Simulation summary

An N atom (bonded to 2 C and Sn; N-C 1.44 Å, N-Sn 2.02 Å) of intact adsorbed Sn(NMe2)4 on clean (100)-oriented TiN surface (surface coverage 0.86 nm⁻²) was studied in PBEsol ΔSCF on r2SCAN+rVV10 geometries (remark: not checked against measurements; at best metastable, as a reacted form is lower; the hole is probably overscreened in this small cell; a charge-transfer final state, so the main line may lie higher), where its vacuum-referenced N 1s binding-energy shift (using the adsorbate-free surface work function) relative to N bonded to 2 C and Sn in gaseous Sn(NMe2)4 equals -1.15 eV. An N atom (bonded to 3 Si at 1.73 to 1.88 Å; 3.5 Å from the defect's centre; 3.7 Å into the amorphous Si3N4 from the interface at the metal face (0001) of Al0.25Ga0.75N) at an N vacancy (charge -1; 5.3 Å into the amorphous Si3N4 from the interface at the N face (000-1) of Al0.25Ga0.75N) in a stack of Si3N4 on polar-face Al0.25Ga0.75N was studied in HSE06 ΔSCF (remark: atoms' shifts narrowly missed their lab check; one small model of the interface), where its defect-induced shift in the N 1s binding energy of the same atom equals -0.37 eV. A complex of substitutional N on the O site and substitutional S on the O site in β-gallium oxide (space group C2/m) (charge +1, on the O site with 3 Ga at 1.84 to 1.94 Å, atom: N with 1 S at 1.73 Å and 3 Ga at 1.96 to 2.06 Å, part of the defect) was studied in HSE06 ΔSCF on r2SCAN geometries (remark: such values missed their lab check), where its N 1s core-level binding energy shift relative to substitutional N on the O site in charge state -1 equals 3.44 eV. An N atom (bonded to 2 C and Ta; one of 2 alike) of intact adsorbed Ta(NMe2)5 on amorphous InGaZnO4 with 6.9 OH per nm² (coverage 0.86 per nm²) was studied in PBEsol ΔSCF on r2SCAN+rVV10 geometries (remark: not checked against measurements; one small patch, and a learned potential made the glass; the surface is metastable, as it has a lower form; at best metastable, as a reacted form is lower), where its core-level N 1s binding-energy shift relative to N bonded to 2 C and Ta in gaseous Ta(NMe2)5, a mean over 5 such atoms equals -0.86 eV. Within r2SCAN ΔSCF on r2SCAN+rVV10 geometries, an N atom (in C16H41HfN4, which has no bond to the surface; bonded to H, 2 C and Hf) of reacted Hf(NEt2)4 (turned into C16H41HfN4 (with H from the slab, with no bond to the surface)) on Ru(0001) slab with H adatoms in threefold fcc sites at full monolayer coverage (surface coverage 0.63 nm⁻²) (remark: not checked against measurements; other products may be lower; the hole is probably overscreened in this small cell) is found to have a core-level N 1s binding-energy shift (relative to N bonded to 2 C and Hf in gaseous Hf(NEt2)4, after adding the adsorbate-free surface's work function) of 3.26 eV and a final-state (screening) part of the N 1s shift (relative to N bonded to 2 C and Hf in gaseous Hf(NEt2)4, after adding the adsorbate-free surface's work function) of -0.96 eV. A complex of substitutional Mg on the Al site and substitutional Y on the Al site in w-aluminum nitride (charge -1, atom: N with 2 Al at 1.81 Å, 1 Mg at 2.03 Å and 1 Y at 2.12 Å, 2.0 Å from the defect) was studied in HSE06 ΔSCF on r2SCAN geometries (remark: such values missed their lab check), where its N 1s core-level shift (CLS) referenced to the ideal bulk crystal equals -1.69 eV. Within PBEsol ΔSCF on r2SCAN+rVV10 geometries, an N atom (in a molecule with no bond to the surface; bonded to 2 H and C; accepting an H bond from O) of intact adsorbed BuNH2 on α-cristobalite SiO2(101) with OSiMe3 and OH coverages of 2.4 and 2.4 nm⁻² (surface coverage 0.61 nm⁻²) (remark: not checked against measurements; one of several forms of this termination) is found to have a core-level N 1s binding-energy shift (relative to N bonded to 2 H and C in gaseous BuNH2) of -0.68 eV. Ge on Si's site next to N on C's site in 4H-SiC (space group P63mc) (4H polytype, charge +1, on the Si site with 4 C at 1.89 to 1.90 Å and the C site with 4 Si at 1.88 to 1.90 Å, atom: N with 3 Si at 1.88 to 1.89 Å and 1 Ge at 2.03 Å, part of the defect) was studied in r2SCAN ΔSCF (remark: such values missed their lab check), where its N 1s core-level binding energy shift relative to substitutional N on the C site in charge state +1 equals -0.14 eV, its initial-state N 1s binding-energy shift with respect to the N_C defect with charge +1 equals -0.05 eV and its final-state contribution to the N 1s core-level shift relative to N on the C site in charge state +1 equals -0.09 eV. An N atom (bonded to 1 H at 1.03 Å and 3 Si at 1.87 to 1.96 Å; bonded to the added H; 0.9 Å into the 4H-SiC from the interface at the C face (000-1) of 4H-SiC) at interstitial H (charge +1; 0.1 Å into the amorphous SiO2 from the interface at the C face (000-1) of 4H-SiC) in a stack of SiO2/4H-SiC structure (polar faces) after nitridation was studied in HSE06 ΔSCF (remark: atoms' shifts narrowly missed their lab check; one small model of the interface), where its defect-induced shift in the N 1s binding energy of the same atom equals 2.66 eV. An N atom (bonded to 1 Ge at 1.78 Å and 3 Ga at 2.04 to 2.06 Å; bonded to the added Ge; 1.3 Å into the GaN from the interface at the Ga face (0001) of GaN) at a Ga dangling bond (backed by three N) with Ge in place of the Ga (charge +2; 1.2 Å into the GaN from the interface at the Ga face (0001) of GaN) in a stack of SiO2 on polar-face GaN was studied in HSE06 ΔSCF (remark: atoms' shifts narrowly missed their lab check; one small model of the interface), where its defect-induced shift in the N 1s binding energy of the same atom equals 2.06 eV. An N atom (bonded to 1 H at 1.01 Å, 1 Al at 1.90 Å and 2 Ga at 1.97 Å; bonded to the added H; 6.4 Å into the Al0.25Ga0.75N from the interface at the N face (000-1) of Al0.25Ga0.75N) at interstitial H (charge +1; 5.4 Å into the Al0.25Ga0.75N from the interface at the N face (000-1) of Al0.25Ga0.75N) in a stack of Al2O3 film on the Al0.25Ga0.75N(0001) substrate was studied in r2SCAN ΔSCF on HSE06 geometries (remark: atoms' shifts narrowly missed their lab check; one small model of the interface; the glass has partly ordered), where its N 1s BE shift (reference: mean line position inside defect-free Al0.25Ga0.75N) equals 1.38 eV. Within r2SCAN ΔSCF on r2SCAN+rVV10 geometries, an N atom (bonded to 2 H and C, and to Zn of the surface; donating an H bond to S) of intact adsorbed aniline on bare zinc-blende ZnS(110) (coverage 0.82 per nm²) (remark: not checked against measurements) is found to have a N 1s XPS chemical shift vs. N bonded to 2 H and C in gas-phase aniline (C6H5NH2) of 0.36 eV, an initial-state part of the N 1s shift (relative to N bonded to 2 H and C in gaseous aniline) of 2.07 eV and a final-state (screening) part of the N 1s shift (relative to N bonded to 2 H and C in gaseous aniline) of -1.71 eV. An N atom (bonded to 2 C and Zr; accepting an H bond from N; one of 4 alike) of intact adsorbed Zr(NMe2)4 on NH2- and H-passivated Si(100)-2×1 (one of each per dimer, NH2 lining one side of the row and H the other) (surface coverage 0.85 nm⁻²) was studied in PBEsol ΔSCF on r2SCAN+rVV10 geometries (remark: not checked against measurements), where its core-level shift (CLS) of N 1s relative to N with 2 C and one Zr as bonded neighbours in the isolated Zr(NMe2)4 molecule equals -1.30 eV. An N atom (bonded to 2 C and Hf; one of 3 alike) of intact adsorbed Hf(NMe2)4 on Si0.5Ge0.5(100) passivated with OH on the Si end and H on the Ge end of every dimer, switching sides from one dimer to the next in the row (surface coverage 0.82 nm⁻²) was studied in PBEsol ΔSCF on r2SCAN+rVV10 geometries (remark: not checked against measurements; one random arrangement of the alloy; at best metastable, as a reacted form is lower), where its N 1s core-level shift with respect to N bound to 2 C and Hf in gas-phase Hf(NMe2)4 equals -0.62 eV. Within PBEsol ΔSCF on r2SCAN geometries, a complex of a B-on-N antisite and substitutional Si on the B site in hexagonal boron nitride (at the measured lattice, charge +1, atom: N with 2 B at 1.45 to 1.46 Å and 1 Si at 1.70 Å, 1.6 Å from the defect) (remark: such values missed their lab check) is found to have a N 1s core-level shift (CLS) referenced to the ideal bulk crystal of 0.59 eV. Within PBEsol ΔSCF on r2SCAN+rVV10 geometries, an N atom (bonded to H and 2 C, and to Co of the surface) of intact adsorbed HNMe2 on adsorbate-free Co(0001) (surface coverage 1.19 nm⁻²) (remark: not checked against measurements) is found to have a core-level N 1s binding-energy shift (relative to N bonded to H and 2 C in gaseous HNMe2, after adding the adsorbate-free surface's work function) of 0.02 eV.